DFT results

1. Si0.5Ge0.5(100), with OH on each dimer's Si and H on its Ge, on alternate sides of the row, etch step (*GeH)(*Si)2Si(OH) + HBr(g) → (*GeH)(*Si)2SiBr + H2O(g) (HBr replacing OH), at the Si that starts bonded to O at 1.66, Si at 2.35, Si at 2.36 and Ge at 2.47 Å, whose 1.66 Å bond breaks, 1.22 nm² cell: transition-state theory on rev-vdW-DF2//r2SCAN+rVV10 (remark: r2SCAN+rVV10 missed its lab check on barriers; one random arrangement of the alloy) common logarithm of the rate in s⁻¹ per empty site for crossing the barrier from the gas at 1 Torr and 25 °C -1.7, common logarithm of the rate in s⁻¹ per empty site for crossing the barrier from the gas at 1 Torr and 250 °C 0.0, common logarithm of the rate in s⁻¹ per empty site for crossing the barrier from the gas at 1 Torr and 600 °C 1.0, log10 of the forward rate constant (s⁻¹) at 25 °C, starting from the adsorbed reactant 1.5, log10 of the forward rate constant (s⁻¹) at 250 °C, starting from the adsorbed reactant 6.3, log10 of the forward rate constant (s⁻¹) at 600 °C, starting from the adsorbed reactant 8.8